Calculated properties

Compound	Symmetry	Functional	Total magnetic moment per atom [Bohr magnetons per atom]
NbMnCoPt	Pmmm, no. 47	r2SCAN	0.72